Simulation summary

PBEsol run on unpassivated Si(100) reconstructed into asymmetric dimers with p(2×2) periodicity, band of the antisymmetric N-C stretch of CH3 bonded to N (mixed with the skeletal bend at Si bonded to N and three Si; rock of CH3 bonded to N; one mode per cell) at the reacting site after the step SiMe3(NMe2) → SiMe3* + NMe2*, 1.2 nm² cell (remark: not checked against measurements; the product may have lower forms) finished: IIR per cell (E ⊥ surface) = 2.3 km/mol
r2SCAN+rVV10 run on amorphous SiO₂ surface with 4.1 OH groups per nm², band of the Si-O stretch of OH bonded to Si (mixed with the motion of the slab's own bonds; the higher in wavenumber of 2 such; one mode per cell) at the reacting site before the step O-H* + SiHCl3 → O-SiHCl2* + HCl, 1.5 nm² cell (remark: not checked against measurements; one small patch, and a learned potential made the glass) finished: IIR per cell (E ⊥ surface) = 59 km/mol